DFT results

crystal & symmetry & functional & result \\
\hline
Al2 Ga1 Ti1 & #139 & r2SCAN & elastic shear modulus 93 GPa; elastic modulus 219 GPa \\
Y2WO6 & P212121 & r2SCAN & elongation of the equilibrium crystal habit 1.181; particle flatness (Wulff model) 1.02; percentage of total facet area from the dominant form in the equilibrium morphology 80 %; weighted surface energy of the Wulff shape 0.95 J/m2; formation energy of a 5 nm nanoparticle -3.192 eV/atom \\